Calculated properties

When Ti3Si3N8 (P-6) is calculated with MACE-MPA-0 (machine-learned potential), the shear modulus (Hill average) is 42.50 GPa, the Young's modulus (Hill average) is 114.3 GPa, the elastic constant C11 is 164.8 GPa, the elastic constant C12 is 105.6 GPa, the elastic constant C13 is 76.23 GPa and the elastic constant C33 is 266.8 GPa.

We ran PBEsol+U on CdZn2Mg3O6 (P31m) and found that its shear modulus (Hill average) is 38.40 GPa, its Young's modulus (Hill average) is 104.5 GPa, its elastic constant C11 is 180.8 GPa, its elastic constant C12 is 105.6 GPa and its elastic constant C13 is 96.36 GPa.

When ordered Ba0.5Sr0.5ZrO3 (Fm-3m) is calculated with PBEsol, the shear modulus (Hill average) is 96.37 GPa, the Young's modulus (Hill average) is 241.7 GPa, the elastic constant C11 is 332.7 GPa, the elastic constant C12 is 79.39 GPa and the elastic constant C44 is 80.19 GPa.

When BeY3PS4 (P-43m) is calculated with PET-OMat-S (machine-learned potential), the shear modulus (Hill average) is 29.03 GPa, the Young's modulus (Hill average) is 76.64 GPa, the elastic constant C11 is 96.80 GPa, the elastic constant C12 is 58.13 GPa and the elastic constant C44 is 38.12 GPa.

When L12 ZnPt3 (Pm-3m) is calculated with CHGNet 0.3.0 (machine-learned potential), the shear modulus (Hill average) is 28.74 GPa, the Young's modulus (Hill average) is 82.43 GPa, the elastic constant C11 is 236.9 GPa, the elastic constant C12 is 194.5 GPa, the elastic constant C44 is 35.19 GPa and the Poisson's ratio (Hill average) is 0.434.

We ran GFN1-xTB (tight binding) on Ga3Al3PAs5 (P3m1) and found that its shear modulus (Hill average) is 29.70 GPa, its Young's modulus (Hill average) is 76.32 GPa, its elastic constant C11 is 102.5 GPa, its elastic constant C12 is 38.03 GPa, its elastic constant C13 is 35.15 GPa and its elastic constant C33 is 110.7 GPa.

When ordered HgS0.5Se0.5 (P3m1) is calculated with PBE (remark: doubtful), the shear modulus (Hill average) is 13.77 GPa, the Young's modulus (Hill average) is 37.53 GPa, the elastic constant C11 is 64.56 GPa, the elastic constant C12 is 39.93 GPa, the elastic constant C13 is 30.89 GPa and the elastic constant C33 is 76.92 GPa.

We ran MACE-MPA-0 (machine-learned potential) on Al2NiTa (I4/mmm) (remark: doubtful: it relaxed to a cell whose proportions differ from the given one's by over 8%) and found that its shear modulus (Hill average) is 22.02 GPa, its Young's modulus (Hill average) is 62.99 GPa, its elastic constant C11 is 168.4 GPa, its elastic constant C12 is 142.5 GPa, its elastic constant C44 is 31.40 GPa and its Poisson's ratio (Hill average) is 0.430.

We ran MACE-MPA-0 (machine-learned potential) on PbNiS2 (P-3m1) (remark: doubtful: it relaxed to a cell whose proportions differ from the given one's by over 8%) and found that its shear modulus (Hill average) is 19.88 GPa, its Young's modulus (Hill average) is 54.30 GPa, its elastic constant C11 is 95.22 GPa, its elastic constant C12 is 49.52 GPa, its elastic constant C13 is 54.62 GPa and its elastic constant C33 is 99.19 GPa.

When La2TiFeO6 (Amm2) is calculated with MACE-MPA-0 (machine-learned potential), the shear modulus (Hill average) is 14.38 GPa, the Young's modulus (Hill average) is 38.99 GPa, the Poisson's ratio (Hill average) is 0.356, the longitudinal speed of sound in a polycrystal is 4.104 km/s, the transverse speed of sound in a polycrystal is 1.943 km/s and the elastic Debye temperature is 236.6 K.

We ran PET-OMat-S (machine-learned potential) on ordered ZnS0.25Se0.5Te0.25 (Ama2) and found that its shear modulus (Hill average) is 26.53 GPa, its Young's modulus (Hill average) is 68.33 GPa, its highest zone-centre vibration of the computed cell is 265.9 cm⁻¹ and its energy relative to the I-4 order is 3.477 meV/atom.

When Hg4STe3 (Pmm2) is calculated with PBEsol, the shear modulus (Hill average) is 13.86 GPa, the Young's modulus (Hill average) is 37.68 GPa, the Poisson's ratio (Hill average) is 0.360, the longitudinal speed of sound in a polycrystal is 2.837 km/s, the transverse speed of sound in a polycrystal is 1.328 km/s and the elastic Debye temperature is 140.0 K.